DFT results

Formula & System & Theory & Remark & N–C bond length [Å] & N–Hf bond length [Å] & Height along the surface normal, measured from the adsorbate-free slab's topmost heavy atom [Å] \\
\hline
hydroxylated ($\bar{1}$11) surface of monoclinic ZrO$_2$ with 4.5 bridging OH groups per nm² & N atom (bonded to 2 C and Hf) of intact adsorbed HfCp(NMe2)3, surface concentration Γ = 0.75 nm⁻² & r²SCAN+rVV10 & partly dissociated, with a bond stretched by over 18%; at best metastable, as a reacted form is lower; a bond of the surface opens & 1.45 & 2.11 & 3.4 \\